| Formula | Space group | measured | Theory | Result |
|---|---|---|---|---|
| monoclinic CuNbTe2 | P21/m | - | optB86b-vdW | density 7.67 g/cc; energy relative to competing phases 29 meV atom⁻¹; electronic DOS g(E_F) 0.34 per eV per atom |
| orthorhombic Gd4Mo4O11 | Pbam | - | DFT-r2SCAN | density 8.02 g/cc; energy relative to competing phases -43 meV atom⁻¹; energy of cohesion 6.57 eV atom⁻¹ |
| tetragonal Na2HgSiO4 | I-42m | - | DFT-r2SCAN | density 5.09 g/cc; energy relative to competing phases 61 meV atom⁻¹; energy of cohesion 4.29 eV atom⁻¹ |
| orthorhombic Pr3GaGe3 | Imm2 | - | DFT-r2SCAN | density 6.87 g/cc; energy relative to competing phases 18 meV atom⁻¹; electronic DOS g(E_F) 0.45 per eV per atom |
| trigonal NaNiIO6 | P312 | - | DFT-r2SCAN | density 4.62 g/cc; energy relative to competing phases -7 meV atom⁻¹; energy of cohesion 3.51 eV atom⁻¹ |
| SrPt2 | Fd-3m | density = 13.65 g/cm³ (Cu2Mg type (C15)) | DFT-r2SCAN | density 13.28 g/cc; energy relative to competing phases -74 meV atom⁻¹; energy of cohesion 5.32 eV atom⁻¹; electronic DOS g(E_F) 0.67 per eV per atom |
| tetragonal Zn2SnSiAs4 | I-4 | - | DFT-r2SCAN | density 5.14 g/cc; energy relative to competing phases 7 meV atom⁻¹; energy of cohesion 3.06 eV atom⁻¹ |
| normal spinel MgAl2O4 | - | density = 3.6 g/cm³ (spinel, 296 K), cohesive energy = 6.101 eV per atom | r²SCAN+rVV10 | density 3.59 g/cc; energy relative to competing phases -33 meV atom⁻¹; energy of cohesion 6.26 eV atom⁻¹ |
| tetragonal Ba8P5Br | I-4 | Ba1.6PBr0.2 (alloy, anti-Th3P4 type, I-43d): density = 4.68 g/cm³ | r²SCAN+rVV10 | density 4.73 g/cc; energy relative to competing phases -32 meV atom⁻¹; energy of cohesion 4.10 eV atom⁻¹ |
| HfMoTc | Cmcm | - | r²SCAN+rVV10 | density 11.96 g/cc; energy relative to competing phases 100 meV atom⁻¹; energy of cohesion 6.72 eV atom⁻¹; electronic DOS g(E_F) 0.86 per eV per atom |
| CeSn3 | Pm-3m | - | DFT-r2SCAN | density 7.75 g/cc; energy relative to competing phases -7 meV atom⁻¹; energy of cohesion 3.97 eV atom⁻¹; electronic DOS g(E_F) 0.76 per eV per atom |
| orthorhombic ScCoP | Pnma | - | DFT-r2SCAN | density 5.46 g/cc; energy relative to competing phases -21 meV atom⁻¹; energy of cohesion 5.20 eV atom⁻¹; electronic DOS g(E_F) 0.30 per eV per atom |